First-principles data

| Formula | Space group | System | Method | Result | expt. |
|---|---|---|---|---|---|
| monoclinic In₅AuNi₂Pd₂ | No. 6 | -1% (001) biaxial strain | DFT-PBEsol | lattice constant a 5.327 Å; b 4.348 Å; unit cell dimension c 7.807 Å; density 10.11 g/cm^3; avg. NN distance rNN 2.639 Å; smallest first-neighbour distance of nickel 2.599 Å | - |
| In2GaSb3 | Imm2 | -4.5% uniaxial strain along [010] | DFT-r2SCAN | lattice constant a 4.544 Å; b 12.99 Å; unit cell dimension c 6.559 Å; density 5.702 g/cm^3; avg. NN distance rNN 2.697 Å; smallest first-neighbour distance of indium 2.802 Å | - |
| tetragonal ZnMgO₂ | No. 122 | - | DFT-PBE | lattice constant a 4.598 Å; unit cell dimension c 9.286 Å; density 4.116 g/cm^3; avg. NN distance rNN 1.991 Å; smallest separation between any zinc atom and another atom 2.011 Å | - |
| cubic Cs₂SeBr₆ | No. 225 | +1.2% uniaxial strain parallel to [111] | DFT-PBEsol | lattice constant a 10.70 Å; density 4.465 g/cm^3; avg. NN distance rNN 2.843 Å; smallest first-neighbour distance of bromine 2.578 Å; maximum first-shell Br–neighbour separation r_max 2.578 Å; mean transverse strain ε_trans -0.232 % | - |
| zinc-blende BP | No. 216 | -0.5% uniaxial strain parallel to [111] | DFT-PBEsol | lattice constant a 4.514 Å; density 3.017 g/cm^3; avg. NN distance rNN 1.950 Å; smallest first-neighbour distance of phosphorus 1.950 Å; maximum first-shell P–neighbour separation r_max 1.956 Å; mean transverse strain ε_trans 0.049 % | unstrained BP (sphalerite, F-43m): a = 4.538 Å (298 K, low-temperature form), density 2.9 g/cm³ (low-temperature form) |
| rhombohedral In₂LuLaO₆ | No. 155 | - | DFT-PBEsol | lattice constant a 5.793 Å; unit cell dimension c 13.86 Å; density 7.908 g/cm^3; avg. NN distance rNN 2.148 Å | - |
| hexagonal Re | No. 194 | +3% uniaxial strain parallel to [0001] | DFT-PBE | lattice constant a 2.757 Å; unit cell dimension c 9.220 Å; density 20.38 g/cm^3; avg. NN distance rNN 2.757 Å; smallest first-neighbour distance of rhenium 2.757 Å; maximum first-shell Re–neighbour separation r_max 2.801 Å | unstrained Re (hcp, P63/mmc): density 21.02 g/cm³ (293 K) |
| rhombohedral Zn₃Cd₂SeTe₄ | No. 160 | -0.8% uniaxial strain parallel to [11̄00] | DFT-PBEsol | lattice constant a 4.327 Å; unit cell dimension c 53.58 Å; density 5.761 g/cm^3; avg. NN distance rNN 2.629 Å; smallest first-neighbour distance of zinc 2.621 Å; maximum first-shell Zn–neighbour separation r_max 2.647 Å | - |
| orthorhombic NbTaO₅ | No. 25 | - | DFT-r2SCAN | lattice constant a 3.833 Å; b 12.98 Å; unit cell dimension c 3.920 Å; density 6.025 g/cm^3; avg. NN distance rNN 1.879 Å; smallest first-neighbour distance of tantalum 1.848 Å | - |
| orthorhombic Ni₂FeMn | No. 47 | -1% (001) biaxial strain | DFT-PBEsol | lattice constant a 2.458 Å; b 3.507 Å; unit cell dimension c 4.991 Å; density 8.806 g/cm^3; avg. NN distance rNN 2.458 Å; smallest first-neighbour distance of manganese 2.458 Å | - |
| orthorhombic Si₂GeSn | No. 25 | -2.4% (001) biaxial strain | DFT-PBE | lattice constant a 3.997 Å; b 4.023 Å; unit cell dimension c 5.967 Å; density 4.284 g/cm^3; avg. NN distance rNN 2.447 Å; smallest first-neighbour distance of germanium 2.433 Å | - |
| hexagonal Pb₂MoHfS₄ | No. 187 | +1.5% uniaxial strain parallel to [11̄00] | rev-vdW-DF2 | lattice constant a 3.417 Å; unit cell dimension c 18.11 Å; density 7.479 g/cm^3; avg. NN distance rNN 2.567 Å; smallest first-neighbour distance of hafnium 2.533 Å; maximum first-shell Hf–neighbour separation r_max 2.541 Å | - |
| tetragonal perovskite SnSrO₃ | - | +2.25% uniaxial strain parallel to [001] | DFT-PBEsol | lattice constant a 5.633 Å; unit cell dimension c 8.440 Å; density 6.307 g/cm^3; avg. NN distance rNN 2.170 Å; smallest first-neighbour distance of oxygen 2.049 Å; maximum first-shell O–neighbour separation r_max 2.110 Å | unstrained SnSrO3 (orthorhombic, Pnma): density 6.56 g/cm³ (powder, X-ray density) |
| orthorhombic Al₄MoTi | No. 38 | -2% (010) biaxial strain | DFT-PBEsol | lattice constant a 3.873 Å; b 3.942 Å; unit cell dimension c 11.76 Å; density 4.658 g/cm^3; avg. NN distance rNN 2.650 Å; smallest first-neighbour distance of aluminum 2.630 Å | - |
| Sc7AlN8 | C2/m | +0.5% uniaxial strain along [010] | DFT-PBEsol | lattice constant a 13.64 Å; b 3.143 Å; unit cell dimension c 10.36 Å; density 4.339 g/cm^3; avg. NN distance rNN 2.188 Å; smallest first-neighbour distance of nitrogen 2.147 Å | - |
| rhombohedral HgZnSSe | No. 160 | -2% uniaxial strain parallel to [112̄0] | DFT-PBEsol | lattice constant a 4.080 Å; unit cell dimension c 20.04 Å; density 6.601 g/cm^3; avg. NN distance rNN 2.398 Å; smallest first-neighbour distance of zinc 2.304 Å; maximum first-shell Zn–neighbour separation r_max 2.474 Å | - |